Calculated properties

Q: What does DFT-r2SCAN give for a random alloy of BaTi0.905Zr0.095O3 (Pm-3m) (remark: The cell didn't keep the structure that is given, since the atoms of one kind of site moved 0.13 Å together, so its values are those of a distorted form)?
A: The formation energy is -3.42 eV atom⁻¹.

Q: What does DFT-r2SCAN give for the (041) face of ReGdB4 (Pbam) (terminated by 2 B over GdReB2)?
A: The atom-projected moment m of the Gd atoms closest to the surface is 6.97 μB.